Computed values

Mn2FeTaO6 [R3] by r2SCAN → atomic volume 11.1 Å³ per atom
InSbS4 [P2/m, #10], temperature: 300 by HSE06+D3 → BTE-predicted c-direction phonon thermal conductivity κph at 300 K in HSE06 2.39 W m⁻¹ K⁻¹
Sn2Cd2Sb3P [C2, #5] by r2SCAN+rVV10 → mass density 5.60 g cm⁻³, energy above the convex hull of competing phases 17 meV atom⁻¹, atomization energy per atom 2.75 eV atom⁻¹
Cu2Ac3Si4 [C2/m, #12] by Ziman's formula (on r2SCAN's electron-phonon coupling, with PBEsol's spin-orbit correction) → relative increase in electron-phonon resistivity with temperature at 300 K in r²SCAN (spin-orbit correction included, if any) 0.374 % per K
SnCrRbS4 [Pm, #6] by r2SCAN+rVV10 → ΔHf -1.01 eV atom⁻¹
Hf2Zr2C3 [C2/m] by the Boltzmann equation for a metal (on r2SCAN's electron-phonon coupling, with PBEsol's spin-orbit correction) → electron mean free path λ at 300 K (r2SCAN, with any SOC correction) 8.1 nm, ρph(300 K) from r2SCAN with any SOC correction 24.24 μΩ cm, r2SCAN square-wire resistivity ρ (w = 8 nm, T = 300 K, any SOC correction included) 27.8 μΩ cm, Drude momentum relaxation time of electrons at 300 K in r2SCAN, with any spin-orbit coupling correction included 15.0 fs, ratio of the largest to the smallest principal resistivity 2.61, e-ph-limited resistivity at 300 K, minimised over current direction 16.53 μΩ cm
ZnTbKTe3 [Cmcm, #63] by r2SCAN+rVV10 (remark: 4f moments left out) → total magnetic moment per atom 0.00 Bohr magnetons per atom
Bi8Cu3La4 [P-42m, #111] by r2SCAN → shear modulus 29 GPa, elastic modulus 75 GPa